Compound, Functional, Remark, Valence band maximum relative to the vacuum level [eV], Conduction band minimum relative to the vacuum level [eV]
monolayer h-BN under 3% of biaxial tension, HSE06+D3(BJ)//r2SCAN+rVV10, "a thin slab's edges, which may be those of its other face", -6.68, -0.94